Computed values

RPBE predicts that the (001) PdRuV surface (P4/nmm) has an adsorption energy of H by RPBE of 0.02 eV, an adsorption energy of CO by RPBE of -0.56 eV and an adsorption energy of H less that of CO by RPBE of 0.58 eV.

RPBE predicts that Ag6As12GaGe9 (I-4) (slab: large) has an adsorption energy of H by RPBE of -0.40 eV, an adsorption energy of Cl by RPBE of -0.92 eV and an adsorption energy of H less that of Cl by RPBE of 0.52 eV.

RPBE gives the (110) Heusler GeLiNi2 surface an adsorption energy of H by RPBE of -0.66 eV, an adsorption energy of OH by RPBE of -0.63 eV and an adsorption energy of H less that of OH by RPBE of -0.03 eV.

RPBE gives the (11-20) Al3CuNi surface (P3m1) an adsorption energy of H by RPBE of -0.20 eV, an adsorption energy of OH by RPBE of -1.07 eV and an adsorption energy of H less that of OH by RPBE of 0.87 eV.